Computed values

[hybrid DFT (HSE06)] aluminum bismuth sulfide AlBiS2 [P2/c, no. 13], (110) surface plane, 9.6 Å slab: electron affinity χ = 4.56 eV
[DFT (r2SCAN)] Ba8AgAs5 [I-4], Ge substituting for As (site 1 of 2), 10% Ge: calculated largest gap near E_F = 0.490 eV, calculated highest occupied to lowest unoccupied eigenvalue gap = 0.000 eV
[PET-OMat-S (machine-learned potential)] scandium gallium chromium oxide ScGa2CrO6 [R3, no. 146]: elastic stiffness coefficient c44 = 76.67 GPa, highest Γ-point phonon frequency of the simulation cell = 634.8 cm^-1, ν_VRH = 0.306, speed of sound (longitudinal, polycrystalline) = 7.467 km s⁻¹, transverse wave speed c_T in a polycrystalline solid = 3.951 km s⁻¹, elastic-constant Debye temperature T_D = 597.6 K
[DFT (PBEsol)] BaSb2P [C2/m, no. 12], rubidium replacing barium (Rb_Ba), substitution level 1/8: substitutional energy = 1.75 eV
[DFT (PBEsol)] Lu2Te3 [Fddd], (001) surface, 18.9 Å film: IP = 4.82 eV
[DFT (r2SCAN)] Ir5AuZn6 intermetallic [Immm, no. 71], neutral gold-on-iridium antisite (Au_Ir) (site 1 of 3), 24-atom supercell, referenced to the pure elements: formation energy E_f = -0.35 eV
[DFT (PBEsol)] Ti6Co7Al16 intermetallic [Fm-3m, no. 225], manganese replacing cobalt (Mn_Co) (site 1 of 2), substitution level 1/7: cell length a = 11.69 angstrom, ⟨d⟩ from the doped site to its 8 NNs = 2.419 angstrom, relative change in volume per atom = 0.779 %
[r2SCAN+rVV10] SbTe [P-3m1], Fe substituting for Sb (site 2 of 3), 1 in 24 (remark: doubtful: the moment doesn't fit the electron count, so bands are partly filled on this k-mesh): total magnetic moment per cell = 3.741 μ_B, maximum site-projected spin moment = 3.407 μ_B
[MACE-MPA-0 (machine-learned potential)] Ca2Sc2Sb2P [I4/mmm], (100) surface, 4.8 Å film: γ_surf = 0.61 J/m2
[GAM] Pt2NiCuAl6 intermetallic [Cm, no. 8], (010) surface plane, 4.1 Å slab (remark: doubtful: it includes the strain energy of another functional's geometry): γ_surf = 1.55 J/m2
[DFT (PBEsol)] CoNiCu6 [P3m1]: cell volume per atom = 11.1 Å³/atom
[AM05] CsNaPtAs2 [Cmcm], (100) surface, 10.2 Å film (remark: doubtful: it includes the strain energy of another functional's geometry): γ_surf = 0.35 J/m2
[hybrid DFT (HSE06)] ordered Ga0.75Al0.25P0.25As0.75 [P3m1, no. 156]: cell volume per atom = 22.3 Å³/atom
[SevenNet-0+D3(BJ) (machine-learned potential)] sodium copper fluoride NaCuF3 [Pnma, no. 62] (remark: doubtful: it relaxed to a cell whose proportions differ from the given one's by over 8%): E_f = -2.02 eV/atom
[MACE-MPA-0 (machine-learned potential)] yttrium hafnium nitride YHf2N3 [C2/m, no. 12], carbon replacing nitrogen (C_N) (site 1 of 2), substitution level 1/15: substitutional energy = 1.61 eV
[MS-B86bl] indium aluminum phosphide InAl2P3 [R3, no. 146], lead replacing aluminum (Pb_Al) (site 1 of 2), substitution level 1/16 (remark: doubtful: it includes the strain energy of another functional's geometry): substitutional energy = 2.87 eV
[DFT (r2SCAN)] scandium zirconium nitride Sc5ZrN6 [C2/m, no. 12]: wavenumber of the lowest-lying optical phonon at the Brillouin zone centre (negative if imaginary) = 199.3 cm^-1
[r2SCAN+rVV10] Ba3NiSb2O9 [P-3m1, no. 164], neutral nickel-on-antimony antisite (Ni_Sb), 30-site supercell: calculated highest occupied to lowest unoccupied eigenvalue gap = 0.000 eV
[hybrid DFT (HSE06)] BaSnBi2 intermetallic, film, in (001) orientation,, ~9 Å thick, indexed on the ordered crystal's axes, outermost Bi replaced by P: calculated band-gap energy = 0.00 eV
[hybrid DFT (HSE06)] (110) L10 PtHg surface, 8.4 Å slab: calculated band-gap energy = 0.00 eV
[DFT (PBEsol)] Ti6Ni7 [R-3m], neutral Ni vacancy (6-fold site), 52-atom cell: average DOS within approximately ±0.4 eV of the Fermi level = 1.171 states/eV per atom
[MS-B86bl] Pd2Sn intermetallic [Pnma, no. 62], aluminum replacing tin (Al_Sn), substitution level 1/8: average DOS within approximately ±0.4 eV of the Fermi level = 0.327 states/eV per atom
[hybrid DFT (HSE06)] silver gallium telluride AgGaTe2 [P2_1/c, no. 14], (010) surface plane, 12.2 Å slab: mean nearest-neighbor separation = 2.645 angstrom, extent of the slab's atomic coordinates along the surface normal = 11.33 angstrom, separation of the closest pair of atoms = 2.512 angstrom
[hybrid DFT (HSE06)] Zr2Sn [I4/mmm] (remark: doubtful: the average over energy may be far from the value at the Fermi level itself, and can even change the other way): average DOS within approximately ±0.4 eV of the Fermi level = 0.432 states/eV per atom
[BLYP] TlPbBr3 [Cmcm], S substituting for Br (2-fold site), 1 in 18: calculated largest gap near E_F = 1.807 eV, calculated highest occupied to lowest unoccupied eigenvalue gap = 0.240 eV
[r2SCAN+D3(BJ)] ZrSHBr [R3m, no. 160], freestanding sheet, 1 ML (remark: doubtful): IP = 7.01 eV
[WC] SnTe3 [P4/mmm]: average DOS within approximately ±0.4 eV of the Fermi level = 0.471 states/eV per atom
[DFT (LDA)] ScMnAsO [P4/nmm, no. 129], hafnium replacing scandium (Hf_Sc), substitution level 1/8 (remark: doubtful: it includes the strain energy of another functional's geometry): substitutional energy = 0.35 eV
[DFT (r2SCAN)] Au6Ag5Cu [Immm], neutral Cu-on-Ag antisite (site 1 of 3), 36-atom cell: mean outward NN displacement Δr around the defect = -0.043 angstrom, displacement d_max of the most displaced host atom = 0.060 angstrom
[DFT (PBEsol)] magnesium silver indium telluride Mg2AgInTe4 [I-42m, no. 121]: calculated largest gap near E_F = 1.096 eV, calculated highest occupied to lowest unoccupied eigenvalue gap = 1.096 eV
[hybrid DFT (HSE06)] Ga5N2As3 [C2, no. 5], neutral interstitial oxygen atom (O_i), 30-atom supercell, referenced to the pure elements (remark: doubtful: it includes the strain energy of another functional's geometry): formation energy E_f = -0.94 eV
[hybrid DFT (HSE06)] SrCa3Mg [Pm-3m], Zn substituting for Mg, 1 in 6: average DOS within approximately ±0.4 eV of the Fermi level = 0.836 states/eV per atom